Simulation summary

Q: What does RPBE//r2SCAN+rVV10 give for the etch step *IrF5 + *F → IrF6(g) (the Ir is an adatom, and takes F from the terrace) on Ir(111) with 8.8×10¹⁴ F/cm² on its terrace (A = 1.02 nm² per surface cell) (remark: not checked against measurements; the path was followed in a higher electronic state)?
A: The ΔE_rxn (to adsorbed products) is -0.16 eV.